Simulation summary

Within PET-OMat-S+D3(BJ) (machine-learned potential), C14H14N4O6 (P-1) (at 1.5 GPa) is found to have a lowest ω_opt(Γ) (< 0 if imaginary) of 66.33 cm⁻¹.
Within EAM (force field), TaPd2Cu (P4/mmm) is found to have a lowest ω_opt(Γ) (< 0 if imaginary) of 109.0 cm⁻¹.
Co3Pt2Cu2 (C2/m) was studied in MACE-MPA-0 (machine-learned potential), where its lowest ω_opt(Γ) (< 0 if imaginary) equals 79.75 cm⁻¹.
FeMoS4Cl (P4/nmm) was studied in rVV10, where its lowest ω_opt(Γ) (< 0 if imaginary) equals -89.74 cm⁻¹.
Within r2SCAN, InGaAlP3 (P3m1) is found to have a lowest ω_opt(Γ) (< 0 if imaginary) of 62.98 cm⁻¹.
Within PBEsol, InAl3N4 (Pm) (+1% biaxial strain in the (001) plane) is found to have a lowest ω_opt(Γ) (< 0 if imaginary) of 133.0 cm⁻¹, a direction-averaged optical dielectric constant of 5.307 and a n_avg (long-wavelength limit, mean over directions) of 2.304.
Within PET-OMat-S (machine-learned potential), NpPt (Cmcm) (+3% biaxial strain in the (001) plane) is found to have a lowest ω_opt(Γ) (< 0 if imaginary) of 48.34 cm⁻¹.
Within EAM (force field), MoAl3 (P6_3/mmc) is found to have a lowest ω_opt(Γ) (< 0 if imaginary) of 60.54 cm⁻¹.